Formula; System; Method; Remark; Core-level C 1s binding-energy shift (relative to C bonded to O and Co in gaseous CCTBA, a mean over 6 such atoms, after adding the adsorbate-free surface's work function) [eV]; Initial-state part of the C 1s shift (relative to C bonded to O and Co in gaseous CCTBA, a mean over 6 such atoms, after adding the adsorbate-free surface's work function) [eV]; Final-state (screening) part of the C 1s shift (relative to C bonded to O and Co in gaseous CCTBA, a mean over 6 such atoms, after adding the adsorbate-free surface's work function) [eV]
clean (001) face of TiSi2 in the C54 structure; "C atom (bonded to O and Co, and to 2 Si and Ti of the surface; one of 4 alike) of intact adsorbed dicobalt hexacarbonyl tert-butylacetylene, coverage 0.64 × 10¹⁴ cm⁻²"; r2SCAN ΔSCF on r2SCAN+rVV10 geometries; "not checked against measurements; the thin slab distorts; the surface is metastable, as it has a lower form; partly dissociated, with a bond stretched by over 18%"; -4.95; -1.53; -3.42